Within r2SCAN, on the structure from HSE06, of the electrons alone, at long wavelengths, B$_{4}$PS$_{3}$ in P2/m, #10 is found to have a n (r²SCAN) of 2.511 and a birefringence Δn (r2SCAN) of 0.413.
KLuTa$_{2}$O$_{7}$ in I$\bar{4}$m2, #119 was studied in r2SCAN, on the structure from HSE06, of the electrons alone, where its n (r²SCAN) equals 2.112 and its birefringence Δn (r2SCAN) equals 0.079.